GGA-PBEsol run on TaNbSn in I4mm, Vac_{Ta}^0, 27-atom supercell, referenced to the pure elements finished: E_f = 1.96 eV
rVV10 run on ordered PtSe1.6Te0.4 in P3m1, Vac_{Pt}^0 (site 1 of 5), 45-atom supercell, referenced to the pure elements finished: E_f = 2.37 eV
r2SCAN+SOC run on PdAu4Ag5 in P4/mmm, Pd_{Au}^0 (site 2 of 2), 40-atom supercell, referenced to the pure elements (remark: doubtful: it includes the strain energy of another functional's geometry) finished: E_f = -0.20 eV
GGA-PBEsol run on Ti5Ru3CoCu3 in P4mm, Vac_{Ru}^0 (site 2 of 3), 48-atom supercell, referenced to the pure elements finished: E_f = 1.92 eV